DFT results

* RuGa3C4 (Immm): MACE-MPA-0 (machine-learned potential) Voigt–Reuss–Hill shear modulus 40.38 GPa, VRH-averaged elastic modulus E 107.9 GPa